Calculated properties

Within DFT (LDA), orthorhombic KGaH2 (Cmcm) (remark: doubtful: it includes the strain energy of another functional's geometry) is found to have a ΔHf of -0.4 eV per atom.
Within DFT-r2SCAN, orthorhombic RhPt3 (Fmmm) is found to have a V/N of 15 Å^3/atom.
Within DFT-HSE06, monazite-type calcium selenate is found to have a calculated widest band gap in the vicinity of the Fermi level of 5.675 eV and a calculated gap between the highest occupied and lowest unoccupied levels of 5.675 eV.
Na_W in alpha-tungsten (substitution level 1/32) was studied in DFT-r2SCAN, where its unit-cell parameter a equals 3.170 Å, its mean distance between the dopant and its 8 nearest neighbours equals 2.784 Å and its per-atom volume change ΔV/V0 equals 0.193 %.